Formula, Symmetry, System, Functional, Remark, Result
Pd5Zn4Al, P4/mmm, "(101) surface, 9.0 Å film", HSE06, -, theoretical energy band gap 0.0 eV
CaS2O6, -, "Na substituting for Ca in a sheet, 1 in 4", MS1, doubtful: it includes the strain energy of another functional's geometry, substitutional energy 5.4 eV
NbVO5, "P4/nmm, no. 129", -, SevenNet-l3i5+D3(BJ) (machine-learned potential), -, bulk modulus B 89 GPa
SrLaCuSe3, "P21/m, no. 11", "(010) surface, 6.2 Å film", HISS+SOC, doubtful: it includes the strain energy of another functional's geometry, surface energy σ 0.8 J m-2
Ba6Pd2Zn, -, "(11-20) film, about 8 Å thick (on the ordered crystal's own axes), with La for the outermost Ba", PBEsol, -, mean nearest-neighbor separation 2.849 Å; thickness between the outermost atoms 4.643 Å; nearest-neighbour separation between a substitutional atom and the host film 2.558 Å
Ga2SnBi2, I4/mmm, "Ge substituting for Sn, 1 in 5", r2SCAN, -, substitutional energy 0.3 eV
WRu3Ge4, R3, "neutral W vacancy, 32-atom cell", optB88-vdW, -, DOS near EF (about ±0.4 eV) 0.567 states/eV per atom
Ir2Ni3Cu3Al8, "P4mm, no. 99", "Zn at the Cu position (next to 8 Al, 1 Cu and 5 Ir), 1 in 6", r2SCAN, -, cell length a 4.125 Å; lattice constant c 12.00 Å; mean dopant–neighbour distance over the 14 closest atoms 2.776 Å; volume change per atom 0.603 %
H2CuSeO5, "P-1, no. 2", "neutral F interstitial, 36-atom cell", vdW-DF-cx+U, -, M_tot per cell 3 μB; maximum spin magnetic moment on a single atom 0.740 μB
LiBaInCl6, "P312, no. 149", -, PET-MAD-S 1.6 (machine-learned potential), -, E_f -2.1 eV/atom
Ti2Co4GaAl, P4/mmm, -, PBEsol+DMFT, -, maximum long-time d-shell magnetic moment in the paramagnetic phase 0.366 μB; largest unscreened (instantaneous) d-shell local moment 1.582 μB
Fe2C, "Pbcm, no. 57", "(010) surface, 7.3 Å film", PBEsol+DMFT, -, maximum long-time d-shell magnetic moment in the paramagnetic phase 2.534 μB; largest unscreened (instantaneous) d-shell local moment 2.774 μB
SrAuZn, "Pnma, no. 62", -, r²SCAN+D3(BJ), -, E_f -0.6 eV/atom
CaRu2P2, I4/mmm, "K substituting for Ca, 1 in 5", PBEsol, -, substitutional energy 2.2 eV
Mn2FeGe, "F-43m, no. 216", "(110) surface, 8.0 Å film", HSE06, -, DOS near EF (about ±0.2 eV) 0.295 states/eV per atom; spin polarisation of the electronic states near the Fermi level 10.12 %; maximum spin magnetic moment on a single atom 3.902 μB
Ba2Al, C2/m, "(010) surface, 9.1 Å film", PET-MAD-S 1.6 (machine-learned potential), -, surface energy σ 0.3 J m-2
In5S7, C2/m, "neutral S vacancy (site 1 of 4), 36-atom cell", PBEsol, -, DOS near EF (about ±0.4 eV) 0.176 states/eV per atom
Ca5As4P4, "C2/m, no. 12", -, HSE06, -, E_f -1.0 eV/atom
PbSe2, "Pnnm, no. 58", "neutral Se monovacancy, 24-atom cell", HSE06, -, theoretical widest gap in the density of states around EF 1.109 eV; theoretical highest occupied to lowest unoccupied eigenvalue gap 1.109 eV
LaAu2GaSn, P4/nmm, "(100) surface, 9.1 Å film", r²SCAN+SOC, -, workfunction 4.1 eV
TiNbAl, "P63/mmc, no. 194", -, PBEsol, -, volume per atom 16 A^3/atom
CuTi4InSe8, "I-4m2, no. 119", -, r2SCAN, -, DOS near EF (about ±0.4 eV) 0.485 states/eV per atom; spin polarisation of the electronic states near the Fermi level 85.08 %; maximum spin magnetic moment on a single atom 0.846 μB
ordered In0.5Al0.5N, "Pmn21, no. 31", "neutral N monovacancy (site 2 of 4), 32-atom cell", PBEsol, doubtful, M_tot per cell 0.088 μB; maximum spin magnetic moment on a single atom 0.006 μB
Ti2ZnAl3, "P63/mmc, no. 194", -, PBEsol, -, lowest optical phonon frequency at Γ (imaginary shown as negative) 86.56 cm^-1
Sc4CSe2S, "Cmmm, no. 65", -, r2SCAN, -, theoretical energy band gap 0.0 eV
SnGe6, "Imm2, no. 44", -, r²SCAN+rVV10, -, DOS near EF (about ±0.4 eV) 0.034 states/eV per atom
V5Al2C3, "R-3m, no. 166", "neutral vanadium monovacancy (site 3 of 3), 40-atom cell, from the pure elements", PBEsol, -, formation enthalpy 3.5 eV
Ir3Si, I4/mcm, -, rVV10, -, DOS near EF (about ±0.2 eV) 0.573 states/eV per atom
ordered In0.5Ga0.5Se, "P-6m2, no. 187", "Mg at the Ga position (next to 1 In and 3 Se), 1 in 12", r²SCAN+rVV10, doubtful: it includes the strain energy of another functional's geometry, substitutional energy -0.3 eV
TaMo, "P4/nmm, no. 129", "(100) surface, 9.6 Å film", PBEsol, -, surface energy σ 3.6 J m-2
ordered Mg0.125Cd0.5Zn0.375S, "Cm, no. 8", -, HSE06, -, theoretical widest gap in the density of states around EF 2.627 eV; theoretical highest occupied to lowest unoccupied eigenvalue gap 2.627 eV
V4AuSiC2, P-6m2, "(11-20) surface, 7.3 Å film", rMS-RPBEl, -, workfunction 3.9 eV